Within PBE+D3(BJ), Hg2AsBr in P3m1 (on the lattice of Hg2AsCl) is found to have a density of states within about 0.2 eV of the Fermi level of 0.277 states/eV per atom and a mean Fermi velocity of 6.823 10⁵ m/s.